Simulation summary

With DFT-HSE06, we obtain for RuPtNi2Al4 [P4/mmm] a DOS within ~0.4 eV of EF of 0.286 states/eV per atom. Calculations on AuCo14Ni12 [I4/mmm] with DFT-r2SCAN yield a DOS within ~0.4 eV of EF of 0.907 states/eV per atom, a spin polarization near the Fermi level of -70.49 % and a largest local magnetic moment (spin contribution) of 1.986 μ_B. Calculations on CoIrMn6 [P-6m2] with HISS yield a DOS within ~0.4 eV of EF of 0.696 states/eV per atom. Calculations on Se substituting for S (next to 1 Cd and 3 Mo) in Mo6CdS8 [R-3] (1 in 16) with DFT-PBEsol yield a DOS within ~0.4 eV of EF of 0.470 states/eV per atom.